| compound | space group | case | theory | N(E) within ~0.2 eV of EF [states/eV per atom] | Fermi velocity averaged over the Fermi surface [10⁵ m/s] | spin polarisation near the Fermi level [%] | maximum local spin moment [Bohr magnetons] |
|---|---|---|---|---|---|---|---|
| FeCdO₂ | No. 123 | fixed MgCdO₂ cell | RPBE | 0.974 | 1.301 | -97.91 | 3.726 |